crystal & symmetry & case & theory & remark & result \\
\hline
Pd3Pt & I4/mmm, tetragonal & - & PET-MAD-S 1.6 (machine-learned potential) & - & ΔEf -0.04 eV/atom \\
WZrO4 & Imm2 & - & PBEsol & - & Debye temperature from elastic wave velocities 203.2 K \\
NiP2O6 & C2/m, monoclinic & in the unit cell of NiV2O6 & PET-OMat-S (machine-learned potential) & doubtful: it relaxed to a cell whose proportions differ from the given one's by over 8% & frequency of the lowest Γ-point optical mode (negative values denote imaginary frequencies) -199.4 cm-1 \\
Sc3ZrSn2 & P-4m2, tetragonal & - & PET-MAD-S 1.6 (machine-learned potential) & without LO-TO splitting & highest-frequency Γ mode without LO–TO splitting 245 cm-1 \\
MgCd2Zn2Se5 & Imm2 & - & HSE06 & - & calculated minimum direct energy gap 2.138 eV \\
Cs3SO4F & P-43m & - & MN15-L & doubtful & hole effective mass mh* harmonically averaged over directions 3.165 m0 \\
Al2B3N5 & Imm2, orthorhombic & - & r²SCANh & - & calculated minimum direct energy gap 4.577 eV \\
AlVO4 & F-43m, cubic & under an applied pressure of 3 GPa & GW (G₀W₀@PBE) & - & calculated minimum direct energy gap 6.905 eV \\